First-principles data

We ran PBEsol on MgPb2S5Sn2 (R3m) and found that its electronic DOS in a window of about ±0.4 eV centered on the Fermi energy is 0.050 states/eV per atom.

When C2Cr4LaLu3Si4 (Amm2) is calculated with OFR2, the electronic DOS in a window of about ±0.4 eV centered on the Fermi energy is 0.756 states/eV per atom.

When a P_N center (site 4 of 4) in N3Ti2Zr (P-3m1) (1 in every 24 substituted) is calculated with LDA, the electronic DOS in a window of about ±0.4 eV centered on the Fermi energy is 0.392 states/eV per atom.

We ran PBEsol on a neutral V_Zn center (site 1 of 3) in AgBa2Ge3Zn4 (P-4m2) (calculated in a cell of 40 atoms) and found that its electronic DOS in a window of about ±0.4 eV centered on the Fermi energy is 0.382 states/eV per atom.

We ran LDA on Te substituting for As (site 1 of 2) in Sc6P2As3Sb (P-1) (1 in 9) and found that its electronic DOS in a window of about ±0.4 eV centered on the Fermi energy is 0.180 states/eV per atom.

We ran LDA on Ag5ZnIn (P4/mmm) and found that its electronic DOS in a window of about ±0.4 eV centered on the Fermi energy is 0.335 states/eV per atom.

We ran MS-PBEl on a Sn_Ni center in L10 FeNi (P4/mmm) (Sn doping level: 25%) and found that its electronic DOS in a window of about ±0.4 eV centered on the Fermi energy is 0.610 states/eV per atom, its spin polarization near EF is -41.49 %, its net magnetic moment of the simulation cell (spin only) is 12.27 μB and its highest spin moment of any atom is 2.691 μB.

We ran LDA on Cu3GeLa2 (Fmmm) and found that its electronic DOS in a window of about ±0.4 eV centered on the Fermi energy is 0.686 states/eV per atom.

We ran PBEsol on B2 AlIr and found that its electronic DOS in a window of about ±0.4 eV centered on the Fermi energy is 0.375 states/eV per atom.

When TaZn3 (P63/mmc) is calculated with HSE06, the electronic DOS in a window of about ±0.4 eV centered on the Fermi energy is 0.265 states/eV per atom.

We ran r2SCAN+SOC on a neutral V_In center (next to 2 In, 6 Ni and 1 Sn) in InNi2Sn (Pmm2) (calculated in a cell of 24 atoms) and found that its electronic DOS in a window of about ±0.4 eV centered on the Fermi energy is 0.527 states/eV per atom.

We ran BEEF-vdW on Sb substituting for Po in Ra2CuPoO6 (Fm-3m) (1 in 4) and found that its electronic DOS in a window of about ±0.4 eV centered on the Fermi energy is 0.461 states/eV per atom.

When a neutral O_i center in Ag12CuIn3 (P4/mmm) (calculated in a cell of 32 atoms) is calculated with r2SCAN+rVV10, the electronic DOS in a window of about ±0.4 eV centered on the Fermi energy is 0.288 states/eV per atom.

We ran BEEF-vdW on ordered TaNiGe0.5Si0.5 (Pmc21) and found that its electronic DOS in a window of about ±0.4 eV centered on the Fermi energy is 0.559 states/eV per atom.

We ran PBEsol on Sc substituting for Ca in Ca2In8Sn (Cmmm) (1 in 6) and found that its electronic DOS in a window of about ±0.4 eV centered on the Fermi energy is 0.493 states/eV per atom.

We ran r²SCAN on a Pt_Pd center (site 4 of 4) in Pd9Ti2Y (P4/mmm) (1 in every 18 substituted) and found that its electronic DOS in a window of about ±0.4 eV centered on the Fermi energy is 0.291 states/eV per atom.

We ran HSE06 on a neutral Zr vacancy (next to 3 C and 3 N) in Hf3Zr3C4N2 (P-3m1) (36-atom cell) and found that its electronic DOS in a window of about ±0.4 eV centered on the Fermi energy is 0.105 states/eV per atom.

When C3GaTi4 MAX phase is calculated with HSE03, the electronic DOS in a window of about ±0.4 eV centered on the Fermi energy is 0.206 states/eV per atom.

We ran PBEsol on La substituting for Y (3-fold site) in Y5Ir2Sb (I4/mcm) (5% La) and found that its electronic DOS in a window of about ±0.4 eV centered on the Fermi energy is 0.865 states/eV per atom.

When a neutral Al_Sc center in Al9MgSc2 (P4/mmm) (calculated in a cell of 48 atoms) is calculated with HSE06, the electronic DOS in a window of about ±0.4 eV centered on the Fermi energy is 0.315 states/eV per atom.

When a neutral V_Zr center (14-fold site) in As2RhZr6 (P31m) (calculated in a cell of 27 atoms) is calculated with vdW-DF2, the electronic DOS in a window of about ±0.4 eV centered on the Fermi energy is 0.845 states/eV per atom.

We ran PBEsol on a Bi_Sn center (11-fold site) in Rh3Sc2Sn2 (R3m) (1 in every 8 substituted) and found that its electronic DOS in a window of about ±0.4 eV centered on the Fermi energy is 0.368 states/eV per atom.

We ran r2SCAN+D3(BJ) on Pt4SSe4Te3 (Pm) and found that its electronic DOS in a window of about ±0.4 eV centered on the Fermi energy is 0.302 states/eV per atom.

When a La_Ba center in AgBaGaMg2 (I4mm) (1 in every 5 substituted) is calculated with BEEF-vdW, the electronic DOS in a window of about ±0.4 eV centered on the Fermi energy is 0.692 states/eV per atom.